Computed values

PBE predicts that tetragonal yttrium oxide hydroxide has a total magnetic moment per atom of 0.00 μB per atom.
r²SCAN predicts that ordered Zr0.5Ti0.5Co (No. 225) has a G of 69.4 GPa and an elastic modulus (E) of 179 GPa.